{"formula": "monoclinic Mg2V4O9", "sg": "C2/c", "xc": "DFT-r2SCAN", "incompressibility [GPa]": 200}
{"formula": "monoclinic Ti2TaC2", "sg": "C2/c", "xc": "DFT (LDA)", "incompressibility [GPa]": 214}
{"formula": "cubic YRuGa3", "sg": "Pm-3m", "xc": "r2SCAN+rVV10", "incompressibility [GPa]": 125}
{"formula": "rhombohedral Ac3Pt8Au", "sg": "R3m", "xc": "DFT-r2SCAN", "incompressibility [GPa]": 139}
{"formula": "tausonite (SrTiO3)", "expt.": "bulk modulus 176 GPa (298 K, isothermal)", "xc": "r2SCAN+rVV10", "incompressibility [GPa]": 194}
{"formula": "hexagonal KSc3Se4", "sg": "P63/mmc", "xc": "r2SCAN+rVV10", "incompressibility [GPa]": 62}
{"formula": "antiperovskite MgCo3C", "xc": "DFT-r2SCAN", "incompressibility [GPa]": 182}
{"formula": "monoclinic BaMnB2O5", "sg": "P21/c", "xc": "DFT-r2SCAN", "incompressibility [GPa]": 77}
{"formula": "cubic Mg24Ni7PdO32", "sg": "Pm-3m", "xc": "r2SCAN+U", "incompressibility [GPa]": 177}
{"formula": "monoclinic CuV(PO4)2", "sg": "P21/m", "xc": "r2SCAN+U+rVV10", "incompressibility [GPa]": 66}
{"formula": "L12 La3In", "sg": "Pm-3m", "xc": "DFT-r2SCAN", "incompressibility [GPa]": 36}
{"formula": "Ba12SrAu7", "sg": "R-3", "xc": "DFT-r2SCAN", "incompressibility [GPa]": 16}